DFT results

When a (1 0 0)-oriented surface of AlPt8 in I4/mmm (8.3-Å-thick slab) is calculated with HSEsol, the E_vac − EF is 5.32 eV.
We ran PBEsol on a substitutional Hg impurity at the Ga site (Hg_Ga) in Al2GaCo3 in P4/mmm (1 out of 4) and found that its substitution energy is 2.14 eV.
We ran optPBE-vdW on a substitutional Bi impurity at the Cd site (Bi_Cd) in CdMgSi2P4 in I-4 (1 out of 4) and found that its theoretical occupied-unoccupied gap is 0.000 eV.
We ran LDA on a substitutional Zn impurity at the Mn site (Zn_Mn) in Al12Mn in Im-3 (1 out of 4) (remark: doubtful: it includes the strain energy of another functional's geometry) and found that its substitution energy is 2.44 eV.
When SnCdCl6 in R-3 is calculated with PBEsol, the theoretical Eg (direct) is 1.984 eV.
We ran mBJ on Mo2CaBaO8 in I-4 (remark: doubtful) and found that its me* is 4.38 m_0.
We ran PBEsol+SOC on a substitutional Bi impurity at the Mg site (Bi_Mg) in B3 MgTe (1 out of 16) (remark: doubtful) and found that its cell spin magnetic moment is 0.360 Bohr magnetons, its highest spin magnetic moment among all atomic sites is 0.102 Bohr magnetons and its largest magnitude of the atomic orbital moment μL is 0.162 Bohr magnetons.
We ran PET-OMat-S (machine-learned potential) on the neutral Ga vacancy (V_Ga) (site 3 of 6) in AlGa6N7 in Cm (28-atom cell, chemical potentials of the pure elements) and found that its E_form is 7.12 eV.
We ran PBEsol on In6Sn in R-3 (remark: without LO-TO splitting) and found that its ω_max(Γ) is 104 cm⁻¹.
When a substitutional Pb impurity at the Ag site (Pb_Ag) in SnMnAg2S4 in I-42m (1 out of 8) is calculated with HSE06 (remark: doubtful: it includes the strain energy of another functional's geometry), the substitution energy is 1.21 eV.
When a substitutional Cl impurity at the S site (Cl_S) (site 3 of 3) in a sheet of In2S3 (1 out of 12) is calculated with vdW-DF2, the theoretical width of the largest electronic gap close to EF is 1.457 eV and the theoretical occupied-unoccupied gap is 0.000 eV.
When Fe substituting for Pt in PtAg3 in Pm-3m (1 in 8) is calculated with HSE06 (remark: doubtful: it includes the strain energy of another functional's geometry), the substitution energy is 1.37 eV.